Calculated properties

Calculations on Sn6Cu3NiCo2 in R-3, no. 148 (at 8 GPa) with DFT-r2SCAN yield a lattice parameter along the a axis of 6.802 angstrom, a lattice constant c of 14.87 angstrom, a crystallographic density D_x of 9.024 g cm⁻³, a mean NN distance of 2.504 angstrom, a minimum distance from Sn to its nearest neighbors of 2.532 angstrom and a longest Sn–X distance (X = first-shell neighbor) of 2.640 angstrom.

With PBEsol on HSE06 bands + spin-orbit coupling, we obtain for AlP in P42/mnm, no. 136 ((100) biaxial strain, ε = +1%) an orientation-averaged electron mobility at 300 K of 315.4 cm²/Vs, an average in-plane electron mobility at 300 K (strain plane) of 405.2 cm²/Vs, an electron mobility perpendicular to the strained plane at 300 K of 135.8 cm²/Vs, an orientation-averaged mobility of holes at 300 K of 107.7 cm²/Vs, a 300 K average hole mobility in the plane of the applied strain of 100.0 cm²/Vs and a component of the hole mobility tensor normal to the strained plane at 300 K of 122.9 cm²/Vs. In the lab, unstrained AlP (zincblende, F-43m) shows an electron mobility of 80 cm²/(V s) (300 K, high-purity).

Calculations on Sn7Ge4Si in P3m1, no. 156 ((0001) biaxial strain, ε = +2.4%) with WC yield a DOS near E_F (about ±0.4 eV) of 0.129 states/eV per atom.

Calculations on VB3 in R-3m, no. 166 with DFT-PBEsol yield an atomic volume of 8.2 Å^3/atom.

With PBEsol+D3(BJ), we obtain for Al5P2As3 in I-4m2 a computed energy gap of 1.31 eV.

Calculations on Ba2PtSe in P4/mmm with DFT-PBEsol yield an elastic stiffness constant C13 of 14.09 GPa, an elastic stiffness constant C33 of 94.38 GPa, an elastic stiffness constant C44 of 13.85 GPa, a VRH Poisson's ratio of 0.282, a polycrystalline P-wave velocity of 3.164 km s⁻¹ and a transverse elastic wave velocity in the polycrystal of 1.744 km s⁻¹.

With SevenNet-l3i5+D3(BJ) (machine-learned potential), we obtain for Cs3KS2 in P-4m2 an elastic stiffness constant C44 of 2.68 GPa, a highest zone-center phonon frequency of the computed cell of 166.5 cm⁻¹, a VRH Poisson's ratio of 0.365, a polycrystalline P-wave velocity of 2.604 km s⁻¹, a transverse elastic wave velocity in the polycrystal of 1.200 km s⁻¹ and a Θ_D (elastic) of 115.7 K.

Calculations on Ir2CuZn in P4mm with r²SCAN+rVV10+SOC yield a DOS near E_F (about ±0.4 eV) of 0.666 states/eV per atom.

Calculations on palmierite-type Ba3P2O8 with HSE06+BSE yield an E_b^exc of the direct-exciton ground state of 0.814 eV and a BSE refractive index at 589 nm of 1.859. When it is measured, the refractive index is 1.514 (at 589 nm, least principal value).

Calculations on CsScTe2 in R-3m with DFT-PBEsol (remark: doubtful) yield a one-third of the trace of the high-frequency dielectric tensor of 8.562 and a mean long-wavelength refractive index of 2.926.

Calculations on Sn2Co2Si in P-3m1, no. 164 with DFT-r2SCAN yield an atomic volume of 17.3 Å^3/atom.

With DFT-HSE06, we obtain for ordered Mg0.5Cd0.5SnP2 in I-4, no. 82 (remark: doubtful: it includes the strain energy of another functional's geometry) an E_f of -0.27 eV/atom.